When the (001) surface plane of W(PO4)F (C2/c) (top layer PF, then O, from the bulk band edges) is calculated with HSE06, the ionization energy is 6.15 eV.
We ran r2SCAN with HSE06 band edges on the S_{O} defect in monoclinic ZrO2 (P2_1/c) (site 4e at 0.43 0.17 0.66, in the growth that favours it most) (remark: further charges may be stable) and found that its formation energy with Fermi level at valence band top (charge +4) is -4.87 eV, its formation energy with Fermi level at valence band top (charge +3) is -3.13 eV, its formation energy with Fermi level at valence band top (charge +2) is -1.87 eV, its formation energy with Fermi level at valence band top (charge +1) is 0.42 eV, its formation energy with Fermi level at valence band top (charge 0) is 2.09 eV and its formation energy with Fermi level at valence band top (charge -1) is 7.37 eV.
We ran r2SCAN on the (221) surface plane of Co5Ge3 (Cmmm) (top layer CoGe, then Co3Ge) and found that its surface energy is 1.36 J/m2.
When the H_{i} defect in CdTe is calculated with HSE06 (remark: shallow levels aren't counted), the highest stable charge is 1 e and the lowest stable charge is -1 e.